Task: estimate the PBEsol+D3(BJ) result for Ge (No. 12).
Answer: electronic density of states near the Fermi level (within about 0.4 eV) 0.463 states/eV per atom

Task: estimate the BEEF-vdW result for TaPtSe2Te2 (No. 164).
Answer: electronic density of states near the Fermi level (within about 0.4 eV) 0.400 states/eV per atom

Task: estimate the DFT-r2SCAN result for cesium palladium hydride (Cs2PdH4) (No. 136).
Answer: formation energy -0.36 eV/atom

Task: estimate the BEEF-vdW result for Al5P2As2Sb (Cm).
Answer: mh* (harmonic average over directions) 0.369 m_e

Task: estimate the BEEF-vdW result for the (110) surface plane of Sr3BeN2O (No. 123) (13.2 Å thick layer).
Answer: E_vac − E_CBM 2.33 eV

Q: What does PET-OMat-S (machine-learned potential) give for CaCo2B2N (No. 139)?
A: The c44 is 78.92 GPa, the Poisson's ratio (Hill) is 0.297, the polycrystalline longitudinal elastic wave velocity vl is 7.488 km s⁻¹, the transverse elastic wave velocity in the polycrystal is 4.020 km s⁻¹ and the Debye temperature from elastic wave velocities is 611.1 K.

Q: What does DFT-PBEsol give for Cr4BC (I422)?
A: The average volume per atom is 8.9 Å^3/atom.

Task: estimate the DFT-r2SCAN result for the (010) surface plane of titanium tantalum oxide (TiTaO4) (No. 13) (16.9 Å thick layer).
Answer: surface energy per unit area 1.48 J/m2

Task: estimate the HLE17 result for the (110) surface plane of V-Ir-Al compound VIrAl2 (No. 225) (4.3 Å thick layer).
Answer: electronic density of states near the Fermi level (within about 0.2 eV) 0.971 states/eV per atom, spin polarization near EF 29.86 % and maximum site-projected spin moment 2.730 μ_B

Q: What does HISS give for the La-Au-Ga-Sn compound LaAu5Ga2Sn (No. 123)?
A: The electronic density of states near the Fermi level (within about 0.4 eV) is 0.324 states/eV per atom.

Task: estimate the mBEEF result for the Pt-Ag compound Pt13Ag3 (No. 187).
Answer: electronic density of states near the Fermi level (within about 0.4 eV) 1.041 states/eV per atom

Task: estimate the r²SCAN+D3(BJ)-ATM result for the (100) surface plane of titanium vanadium germanide (Ti2VGe2) (No. 127) (6.5 Å thick layer).
Answer: vacuum work function 4.03 eV

Task: estimate the DFT-r2SCAN result for As substituting for Te (4-fold site) in AuInTe2 (P21) (1 in 16) (remark: doubtful: it includes the strain energy of another functional's geometry).
Answer: substitution energy 0.86 eV

Task: estimate the rev-vdW-DF2 result for Ta4MoS3Se7 (No. 160).
Answer: electronic density of states near the Fermi level (within about 0.4 eV) 0.544 states/eV per atom

Task: estimate the DFT-PBEsol result for Sn3Ge3Se4Te2 (No. 8).
Answer: polycrystalline shear modulus in the Voigt-Reuss-Hill approximation 24.79 GPa, E_VRH 61.80 GPa and Poisson's ratio (Hill) 0.246

Q: What does r²SCAN+SOC give for ZrIr2In (P4/mmm)?
A: The electronic density of states near the Fermi level (within about 0.4 eV) is 0.366 states/eV per atom.